DFT results

Q: What does r2SCAN give for La on Si's site with added H near the interface of nitrided SiO2 on the polar faces of 4H-SiC (2.9 Å into the 4H-SiC from interface 1, the Si face, (0001), of 4H-SiC against nitrided SiO2) (remark: one site in one model; not checked against measurements)?
A: The (+1/0) charge transition level above the VBM of 4H-SiC is 0.55 eV and the (0/-1) charge transition level above the VBM of 4H-SiC is 1.88 eV.